Calculated properties

Au2Ag (Pnma), (100) surface, 11.6 Å film
functional: DFT-LDA
remark: doubtful: it includes the strain energy of another functional's geometry
surface energy: 1.43 J/m^2

orthorhombic HgZn₄S₃Se₂ (Imm2, orthorhombic)
functional: Stillinger-Weber (force field)
atomic volume: 22.1 Å3/atom